gaseous Ru(PhEt)(chd), name: (1,3-cyclohexadiene)(ethylbenzene)ruthenium by ωB97X-D3(BJ) → Hirshfeld charge on the Ru atom 0.32 e, Hirshfeld charge on the ethylbenzene ligand -0.02 e, Hirshfeld charge on the 1,3-cyclohexadiene ligand -0.30 e
gaseous Ru(CO)3(NMe3)⁺, doublet, cation of: tricarbonyl(trimethylamine)ruthenium by ωB97X-D3(BJ) → Hirshfeld charge on the Ru atom 0.35 e, least positive Hirshfeld charge on one carbonyl ligand 0.06 e, most positive Hirshfeld charge on one carbonyl ligand 0.11 e, Hirshfeld charge on the trimethylamine ligand 0.36 e, Hirshfeld spin population on the Ru atom 0.97, lowest Hirshfeld spin population on one carbonyl ligand 0.00